Calculated properties

compound; space group; system; method; remark; theoretical band gap [eV]
MgYCuAsP; P3m1; 2 + 2 superlattice; GGA-PBEsol; doubtful: the gap is so narrow that the bands may be crossed or inverted; 0.05
YLu; P-6m2; 3 + 3 superlattice; HSE; -; 0.00